DFT results

rVV10 gives triclinic C4H4TlI3N2 in P-1, triclinic (+1.5% axial strain along [010] at fixed cross-section) a calculated E_gap of 1.4 eV.